Calculated properties

When Ni8Cu3 (#12) is calculated with MACE-MPA-0 (machine-learned potential) (remark: without LO-TO splitting), the highest-frequency Γ mode without LO–TO splitting is 256 cm⁻¹.

We ran HSE06+D3(BJ) on a substitutional W impurity at the Bi site (site 1 of 2) in InBi4Te7 (#164) (x_W = 8.33%) and found that its electronic density of states near the Fermi level (within about 0.4 eV) is 0.164 states/eV per atom.

When the (100) surface of Ca2MgPt2 (#71) (6.4 Å thick film) is calculated with HSEsol, the work function Φ is 3.6 eV.

When Sb4CuNiC2S4 (#8) is calculated with r2SCAN (remark: doubtful: it includes the strain energy of another functional's geometry), the formation energy per atom is 0.4 eV atom⁻¹.

We ran HSE12 on a neutral vacancy on the Se sublattice in a sheet of Sn3S4Se2 (36 atoms/cell) (remark: doubtful) and found that its electron affinity χ is 4.9 eV.

When a neutral vacancy on the Ga sublattice (next to 6 Ga) in Zn3Ga5 (#166) (32-atom cell, Ga-rich growth conditions) is calculated with r2SCAN (remark: doubtful), the formation energy is -0.2 eV.

When a substitutional Ge impurity at the Sb site (6-fold site) in indium monoantimonide-IV (#63) (1-in-12 replacement) is calculated with r2SCAN (remark: doubtful: this method may have relaxed the cell to another structure than the given one), the electronic density of states near the Fermi level (within about 0.4 eV) is 0.379 states/eV per atom.

When Te substituting for Sb (site 2 of 8) in Ga5Al3Sb8 (Cm) (1 in 24) is calculated with PBEsol+D3(BJ), the computed occupied-unoccupied gap is 0.000 eV.

When Sb substituting for Se in a sheet of MoSSe (1 in 12) is calculated with r2SCAN, the a is 3.241 angstrom, the unit-cell parameter b is 5.639 angstrom, the thickness between the outermost atoms is 3.712 angstrom, the average distance from the dopant site to its 3 nearest neighbors is 2.794 angstrom and the areal strain based on area per atom is -0.011 %.

We ran MACE-MPA-0 (machine-learned potential) on a neutral vacancy on the W sublattice (site 1 of 3) in VW3Se8 (#25) (24-site supercell, all Δμ = 0 relative to the elemental phases) (remark: doubtful: it includes the strain energy of another functional's geometry) and found that its formation energy is 2.9 eV.

We ran r2SCAN on a neutral vacancy on the Fe sublattice in MoFeIr6 (#123) (32-site supercell, all Δμ = 0 relative to the elemental phases) (remark: not the ground state) and found that its formation energy is 2.2 eV.

We ran LDA on the (100) surface of thallium gallium selenide (#140) (8.0 Å thick film) (remark: doubtful: it includes the strain energy of another functional's geometry) and found that its E_surf is 0.3 J/m^2.

When a substitutional In impurity at the Nb site in a sheet of niobium oxydibromide (1-in-8 replacement) is calculated with r2SCAN+SOC (remark: doubtful), the computed widest gap in the density of states around E_F is 0.863 eV.

When NbNiB2 (#62) is calculated with r2SCAN, the electronic density of states near the Fermi level (within about 0.4 eV) is 0.363 states/eV per atom.

When the (100) surface of Sr5Se4Te (#87) (19.9 Å thick film) is calculated with PBEsol+D3(BJ), the ionisation energy is 4.2 eV.

When a substitutional Zn impurity at the Al site (site 5 of 5) in Al5P4Sb (#8) (1-in-25 replacement) is calculated with PET-OMAD-S (machine-learned potential), the substitution energy is 0.5 eV.

We ran r2SCAN on Sr4TiCoO8 (#65) and found that its net spin moment is 0.1 μ_B/atom.

We ran MEAM (force field) on CoNi4Al5 (#12) (remark: doubtful: it relaxed to a cell whose proportions differ from the given one's by over 8%; without LO-TO splitting) and found that its highest-frequency Γ mode without LO–TO splitting is 437 cm⁻¹.

When the (100) surface of Ni3Ge (#139) (3.6 Å thick film) is calculated with SCAN+rVV10 (remark: doubtful), the electronic density of states near the Fermi level (within about 0.2 eV) is 1.065 states/eV per atom.

When a neutral vacancy on the Br sublattice (site 1 of 3) in cesium tetrabromogallate (#62) (24-site supercell, all Δμ = 0 relative to the elemental phases) is calculated with PBEsol, the formation energy is 2.6 eV.

When Ag substituting for Au (7-fold site) in Au4Sn2Sb (P21/m) (1 in 16) is calculated with r2SCAN, the substitution energy is 0.4 eV.

We ran PBEsol on Mg2HgZnS4 (#160) (remark: doubtful) and found that its ⟨ε_∞⟩ is 5.761 and its zero-frequency electronic refractive index (directional average) is 2.400.

We ran HSE06 on a neutral vacancy on the Zr sublattice in Zr2Cu2Zn (#127) (30-site supercell, all Δμ = 0 relative to the elemental phases) (remark: doubtful: it includes the strain energy of another functional's geometry) and found that its formation energy is 2.7 eV.

We ran r2SCAN+D3(BJ) on Bi substituting for Nb in HfNbTe4 (P-3m1) (1 in 4) and found that its substitution energy is 1.6 eV.

We ran HSE06 on a neutral Pt-on-Pd antisite in Pt2PdAl (#127) (32 atoms/cell) and found that its electronic density of states near the Fermi level (within about 0.4 eV) is 0.461 states/eV per atom.

We ran r2SCAN on the (11-20) surface of Zr2Se (P63/mmc) (3.5 Å film) and found that its computed band gap is 0.0 eV.

When Pb substituting for Sb in Hf4SbAs2P (P-6m2) (1 in 4) is calculated with mBEEF, the electronic density of states near the Fermi level (within about 0.4 eV) is 0.308 states/eV per atom.

When a substitutional Rb impurity at the Ba site (site 1 of 2) in Ba2ZnO3 (#15) (1-in-8 replacement) is calculated with HSE06 (remark: doubtful: the run may have ended in a false, metastable or unconverged electronic or spin state), the computed occupied-unoccupied gap is 0.000 eV.

When Sr substituting for Ba (site 1 of 2) in BaTiO3 (C2221) (1 in 6) is calculated with r2SCAN, the substitution energy is 0.1 eV.

When YRuSi (#129) is calculated with optB86b-vdW (remark: doubtful: it includes the strain energy of another functional's geometry), the formation energy per atom is -0.8 eV atom⁻¹.

We ran PBEsol on Fe substituting for Ni (site 2 of 7) in PdNi7Ge4 (Pm) (1 in 14) and found that its electronic density of states near the Fermi level (within about 0.4 eV) is 0.509 states/eV per atom.

When the (11-20) surface of Nb2CuCS2 (P3m1) (6.6 Å film) is calculated with PBEsol, the work function Φ is 4.5 eV.